Computed values

1. (100) BaPd2InAl surface [P4/nmm], 9.1 Å thin film: DFT-HSE06 (remark: doubtful: it includes the strain energy of another functional's geometry) surface energy 0.76 J/m²
2. Mg4HfZrFe2Rh8 [I4/mmm]: DFT-PBEsol density of states within about 0.4 eV of the Fermi level 0.376 states/eV per atom, spin polarisation near the Fermi level -7.03 %, largest spin moment on one atom 3.150 μB, energy of mixing from Mg2ZrFeRh4 and Mg2HfFeRh4 in the P4/mmm structure 0.185 meV/atom
3. Rb3NiO2 [P42/mnm], rhodium incorporated on the nickel sublattice, 1 of 4 replaced: DFT-r2SCAN (remark: doubtful: two programs disagree under PBEsol) substitution energy 0.49 eV
4. AuNi5Te8 [I-4m2], neutral tellurium monovacancy (next to 4 Ni), 28 atoms per supercell: LAK density of states within about 0.4 eV of the Fermi level 0.539 states/eV per atom
5. (100) CaRh2Si2 surface [I4/mmm], 6.1 Å thin film: DFT-r2SCAN (remark: doubtful) density of states within about 0.2 eV of the Fermi level 0.518 states/eV per atom
6. La7Ir2Te2 [Imm2], neutral tellurium antisite on the iridium site, 33 atoms per supercell: DFT-HSE06 density of states within about 0.4 eV of the Fermi level 0.800 states/eV per atom
7. 6R-tantalum(IV) sulfide [R3m], lithium incorporated on the tantalum sublattice (site 2 of 2), 1 of 8 replaced: rev-vdW-DF2 density of states within about 0.4 eV of the Fermi level 0.456 states/eV per atom
8. Cd2Hg2STe3 [Pmm2], neutral cadmium monovacancy (next to 2 S and 2 Te), relative to the pure elements, supercell of 32 atoms: DFT-PBEsol formation energy 2.34 eV